Computed values

According to PBEsol, GaN, layered hexagonal, buckling suppressed by constraint, Y dopant on 4.17% of cation sites (zero stress, one Ga46Y2N48 special quasirandom structure (SQS)) (remark: not checked against measurements) has a lattice constant a of 3.339 Å and a lattice constant c of 4.715 Å.

According to r2SCAN+rVV10, sphalerite-structure AlN:Y (25 at.% of cations) (zero stress, one Al36Y12N48 special quasirandom structure (SQS)) (remark: not checked against measurements) has a lattice constant a of 4.580 Å.